When trigonal Ga₂Ti₆N in P3̄m1 (double counting: fixed, bands: r2scan, kelvin: 600) is calculated with r2SCAN+DMFT at 600 K with a fixed double counting, the magnetic-ion PDOS normalized to the total DOS at the poorer DMFT gap edge (0 when the gap is absent or determined by a wide band) is 0.00 %. When Fe8Ir in I4/mmm is calculated with r²SCAN, the crystal density is 9.67 g/cc, the E_compound − E_competing phases is 6 meV per atom, the cohesive energy is 5.02 eV atom⁻¹ and the total density of states (TDOS) at E_F is 0.67 per eV per atom.